DFT results

Within r2SCAN, an O atom (bonded to 2 Ga and 1 Zn; 3.10 Å from the defect) at interstitial H (charge -1; as a hydroxyl; nearest metals Ga at 2.4 Å, Zn at 2.7 Å, In at 2.7 Å, Ga at 2.9 Å and Ga at 3.0 Å) in amorphous InGaZnO4 (remark: such values missed their lab check; a learned potential made the glass; metals trap two of the electrons, and in HSE06 such forms are almost never as stable as charge +1; includes a lasting rearrangement of the glass) is found to have a ¹⁷O NMR quadrupolar coupling parameter C_Q of 5.95 MHz and an asymmetry parameter of the nuclear quadrupole interaction of 0.47.